| compound | case | functional | remark | result |
|---|---|---|---|---|
| gaseous C2Cl4 | name: tetrachloroethylene | ωB97M-V//ωB97X-D3(BJ) | not checked against measurements | vertical detachment energy of the anion 2.91 eV |
| gaseous (SiMeCl2)2 | name: 1,1,2,2-tetrachloro-1,2-dimethyldisilane | B2GP-PLYP-D3(BJ)//ωB97X-D3(BJ) | not checked against measurements | vertical detachment energy of the anion 1.95 eV |
| gaseous PhCOOH | name: benzoic acid | B2GP-PLYP-D3(BJ)//ωB97X-D3(BJ) | not checked against measurements | vertical detachment energy of the anion 0.28 eV |
| gaseous Hf(NH2)2 | name: diamidohafnium | PBE0-D3(BJ)//ωB97X-D3(BJ) | not checked against measurements; more diffuse functions might bind the anion more | vertical detachment energy of the anion 0.35 eV |
| gaseous InMe2(dmp) | name: (3-dimethylaminopropyl)dimethylindium (DADI) | PBE0-D3(BJ)//ωB97X-D3(BJ) | not checked against measurements; the ion is at best metastable | VDE of the anion after isomerisation 1.06 eV |
| gaseous Ir(OMe) | name: methoxoiridium | B2GP-PLYP-D3(BJ)//ωB97X-D3(BJ) | not checked against measurements; a ground state's spin is unsure; spin-contaminated; not a one-electron transition, so may not be a spectrum's first strong band | vertical detachment energy of the anion 1.40 eV |
| gaseous Si2H4 | name: disilene | CCSD(T)//ωB97X-D3(BJ) | not checked against measurements; spin-contaminated | vertical detachment energy of the anion 1.63 eV |
| gaseous SeOCl | name: chlorooxoselenium | PBE0-D3(BJ)//ωB97X-D3(BJ) | not checked against measurements; a ground state's spin is unsure | vertical detachment energy of the anion 4.11 eV |